Relaxed structures from a DFT study of a free-standing (100) film of 8 cation layers cut from tetragonal (P42/nmc) Hf0.5Zr0.5O2; indexed on a 3.6 × 3.6 × 5.2 Å cell, Hf and Zr in alternate planes, bare

They can include metastable forms, forms that only their symmetry keeps from distorting, and reference structures, such as a clean host or a free molecule. Many lattices were held, and may come from another functional. Learned potentials proposed many of the starting structures, and made any amorphous part.

A film (8 Hf, 32 O and 8 Zr atoms), relaxed in r2SCAN+rVV10:
48
Lattice="5.1805 0 0 0 7.1601 0 0 0 27" pbc="T T F"
O 0.3 1.776 6.978
O 2.735 1.787 7.04
O 0.32 5.41 6.985
O 2.742 5.402 7.052
Hf 1.449 0.024 7.379
Zr 1.449 3.58 7.354
Hf 4.094 1.796 8.534
Zr 4.105 5.391 8.53
O 0.06 0.032 8.828
O 0.032 3.575 8.774
O 2.732 0.033 8.929
O 2.71 3.574 8.928
O 3.734 1.827 10.666
O 3.7 5.362 10.673
O 1.227 1.821 10.816
O 1.186 5.363 10.783
Zr 2.219 0.002 11
Hf 2.247 3.602 11.004
Zr 4.939 1.813 12.324
Hf 4.914 5.373 12.316
O 0.76 7.154 12.517
O 0.807 3.613 12.551
O 3.471 3.61 12.615
O 3.437 7.156 12.622
O 1.833 1.783 14.448
O 4.349 1.786 14.385
O 4.385 5.401 14.377
O 1.882 5.401 14.484
Hf 2.908 0.023 14.683
Zr 2.884 3.582 14.676
Hf 0.395 1.793 15.996
Zr 0.422 5.393 15.999
O 1.455 0.033 16.216
O 1.416 3.574 16.185
O 4.122 0.033 16.326
O 4.09 3.569 16.334
O 5.115 1.822 18.072
O 5.092 5.362 18.071
O 2.613 1.82 18.225
O 2.584 5.364 18.171
Zr 3.72 0.004 18.47
Hf 3.731 3.6 18.467
Zr 1.196 1.815 19.645
Hf 1.196 5.371 19.62
O 5.085 7.154 19.947
O 2.345 3.619 20.022
O 5.091 3.608 19.96
O 2.327 7.145 20.015

A film (8 Hf, 32 O and 8 Zr atoms), relaxed in r2SCAN+rVV10:
48
Lattice="5.1805 0 0 0 7.1601 0 0 0 27.7" pbc="T T F"
O 3.103 1.791 6.979
O 0.972 5.496 7.356
O 3.391 5.364 7.606
O 0.831 1.764 7.745
Zr 2.268 3.452 7.702
Hf 2.198 0.06 7.756
Zr 4.88 5.38 8.953
O 3.598 0.236 9.265
O 3.599 3.331 9.266
O 1.02 3.731 9.425
Hf 5.138 1.797 9.533
O 1.002 7.022 9.461
O 1.452 1.793 11.023
O 4.114 5.341 10.988
Hf 2.553 3.612 11.183
Zr 2.572 7.138 11.199
O 3.994 1.831 11.313
O 1.597 5.382 11.445
O 1.05 3.51 12.886
Hf 5.153 5.392 12.862
O 3.642 7.037 12.93
O 1.071 0.064 13.002
Zr 5.166 1.766 13.006
O 3.663 3.722 12.964
O 4.085 1.656 14.733
Zr 2.583 3.612 14.691
O 1.496 5.315 14.695
O 1.517 1.867 14.815
O 4.105 5.5 14.77
Hf 2.593 7.146 14.838
O 0.968 7.156 16.254
O 3.75 3.546 16.386
Hf 0.011 1.765 16.516
Zr 5.174 5.399 16.502
O 3.632 0.038 16.711
O 1.112 3.585 16.676
Hf 2.606 3.58 18.166
O 1.56 5.515 18.238
O 1.543 1.646 18.275
O 4.144 2.048 18.434
O 4.144 5.142 18.434
Zr 2.862 7.158 18.748
Hf 0.364 5.318 19.944
Zr 0.295 1.927 19.997
O 1.731 3.613 19.954
O 4.355 0.014 20.092
O 1.594 7.041 20.344
O 4.64 3.588 20.721

A film (8 Hf, 32 O and 8 Zr atoms), relaxed in r2SCAN+rVV10:
48
Lattice="5.1805 0 0 0 7.1601 0 0 0 27.3" pbc="T T F"
O 2.835 1.826 6.983
O 0.651 5.582 7.31
O 3.078 5.351 7.565
Hf 1.889 0.087 7.728
O 0.53 1.743 7.675
Zr 1.968 3.469 7.676
Zr 4.579 5.413 8.898
O 3.295 0.236 9.225
O 3.253 3.338 9.276
O 0.649 3.732 9.308
O 0.701 7.063 9.447
Hf 4.815 1.815 9.452
O 1.145 1.858 10.988
O 3.809 5.375 10.956
Hf 2.291 3.612 11.211
Zr 2.259 7.148 11.199
O 3.703 1.78 11.273
O 1.303 5.35 11.314
Hf 4.885 5.385 12.718
O 0.724 0.047 12.791
Zr 4.958 1.825 12.872
O 0.799 3.568 12.91
O 3.403 3.697 12.934
O 3.337 7.019 12.968
O 1.503 1.757 14.703
O 4.033 1.778 14.726
O 4.12 5.376 14.735
O 1.563 5.401 14.752
Zr 2.576 3.593 14.897
Hf 2.616 7.154 14.932
Hf 0.082 1.781 16.341
Zr 0.121 5.38 16.347
O 1.092 3.557 16.449
O 1.136 0.025 16.506
O 3.782 0.023 16.629
O 3.735 3.55 16.631
O 4.735 1.81 18.378
O 4.7 5.347 18.384
O 2.22 1.806 18.518
O 2.181 5.348 18.454
Hf 3.346 3.585 18.746
Zr 3.333 7.149 18.753
Hf 0.811 5.355 19.927
Zr 0.813 1.802 19.955
O 4.695 7.144 20.24
O 1.962 3.608 20.317
O 4.702 3.589 20.254
O 1.942 7.127 20.31
